Al(CH3CH(CH2)CH3)2 adsorbed on Al-terminated D023-ZrAl3(110) by rev-vdW-DF2 (remark: some starts fell apart, so it may be short-lived) => shortest bond from adsorbate Al to surface Al 2.66 Å, shortest bond from adsorbate Al to surface Zr 2.85 Å, shortest bond from adsorbate C to surface Al 2.29 Å, longest Al-C bond length within the adsorbate 2.18 Å, longest C-C bond length within the adsorbate 1.54 Å
Al(CH₃)₂ surface species on the mixed Al–Sc termination of Al₃Sc(111) with cyclopentadienyl (Cp) preadsorbed at an areal density of 3.0 nm⁻², lateral cell area: 2.03 nm² by rev-vdW-DF2 (remark: the surface itself rearranges; may include a further rebuilding of the surface) => shortest bond from adsorbate Al to surface Al 2.73 Å, shortest bond from adsorbate Al to surface Sc 2.77 Å, shortest bond from adsorbate C to surface Sc 2.67 Å, longest Al-C bond length within the adsorbate 2.03 Å, longest C-H bond length within the adsorbate 1.11 Å